crystal & space group & case & theory & remark & result \\
\hline
tantalum heminitride & P-31m & C interstitial, minimum-energy position, for CH4 decomposing to dissolved C and free H2 & RPBE on rescaled r2SCAN geometries & not checked against measurements; the lowest interstitial has a host atom off its site, which may take a high barrier to reach; in the undisturbed crystal it would dissolve less, bind to vacancies more strongly and perhaps move faster & solution energy (without zero-point energy) 1.21 eV; solution energy (with zero-point energy from r2SCAN) 0.69 eV \\
amorphous In-Ga-Zn oxide (In:Ga:Zn = 1:4:1) & - & Ga atom (bonded to 4 O; 3.86 Å from the defect) at interstitial H (charge -1; as H on metal; nearest metals Zn at 1.6 Å, Ga at 1.8 Å, Ga at 2.4 Å, Ga at 2.8 Å and Ga at 2.9 Å) & r²SCAN & not checked against measurements; a learned potential made the glass; usually not the lowest form at this charge; includes a lasting rearrangement of the glass; without the cell's charged background, about 0.2 eV higher per unit of positive charge; with the core hole its sign may differ & initial-state Ga 1s binding-energy shift (relative to its element's mean in the defect-free film) 0.08 eV; initial-state Ga 1s binding-energy shift (relative to the same atom without the defect) -0.12 eV \\
SiO2(101) surface in the α-cristobalite phase with a silanol number of 4.9 OH/nm² (single silanols) & - & etch step (*O)2SiCl2 + HCl(g) → (*O)SiCl3 + *OH (HCl breaking the Si-O back bond; once the site has reacted with 1 HCl), lateral cell size: 1.63 nm² & transition-state theory on HSE06-D3(BJ)//r2SCAN+rVV10 with a CCSD(T) cluster correction & r2SCAN+rVV10 missed its lab check on barriers & log10 of the rate of crossing the barrier in s⁻¹ (from the gas at 1 Torr, per free site, 25 °C) -26.1; log10 of the rate of crossing the barrier in s⁻¹ (from the gas at 1 Torr, per free site, 250 °C) -14.1; log10 of the rate of crossing the barrier in s⁻¹ (from the gas at 1 Torr, per free site, 600 °C) -7.6; log10 of the rate constant of crossing the barrier in s⁻¹ (from the adsorbed state, 25 °C) -22.6; log10 of the rate constant of crossing the barrier in s⁻¹ (from the adsorbed state, 250 °C) -7.8; log10 of the rate constant of crossing the barrier in s⁻¹ (from the adsorbed state, 600 °C) 0.1 \\
zinc-blende carborundum & - & Mn interstitial, q = +2, S = 5/2, without phonon–carrier scattering, n_def = 1×10²⁰ cm⁻³ & PBEsol (partly with r2SCAN force constants) + T-matrix and Boltzmann transport & the same calculation in r2SCAN missed its lab check on dopants that give free carriers; the defect's scattering is probably a little low; leaves out scattering by the defect's spin or reorientation; may not be converged in the phonon mesh & lattice thermal conductivity at 300 K (free paths limited by boundaries to 20 nm) 27.1 W/(m K); lattice thermal conductivity at 300 K (free paths limited by boundaries to 100 nm) 56.2 W/(m K); lattice thermal conductivity at 300 K (free paths limited by boundaries to 1000 nm) 99.2 W/(m K) \\
zirconium(III) nitride & Fm-3m & B interstitial, most stable site: B substituting for N with the N atom pushed out, B with 1 N neighbours, N atoms relaxed off their lattice sites & r²SCAN & rough, from a coarse k-mesh & relaxation volume 13.7 Å³ \\
added chlorine atom in amorphous W4N & - & averaged over amorphous models, bottleneck saddle of the minimum-barrier percolation path & r²SCAN & a learned potential made the glass & distance from Cl to the nearest host atom 2.29 Å; coordination number of Cl 6 \\
IrO2 & P42/mnm & Au on Ir's site & r²SCAN & - & Bader charge of Au 1.45 e; magnetic moment of Au 0.38 μB; relaxation volume 4.5 Å³; shortest Au-O distance 1.99 Å \\
the reaction HfCp2Cl* → HfCp2* + Cl* on Hf/N-terminated HfN(100) & - & - & harmonic transition-state theory on r2SCAN+rVV10//rev-vdW-DF2 & the same calculation in rev-vdW-DF2 missed its lab check on barriers & log10 of the forward rate constant in s⁻¹ (200 °C) 6.9; log10 of the forward rate constant in s⁻¹ (300 °C) 7.9; log10 of the forward rate constant in s⁻¹ (400 °C) 8.6; log10 of the backward rate constant in s⁻¹ (300 °C, per site at unit coverages) 8.9 \\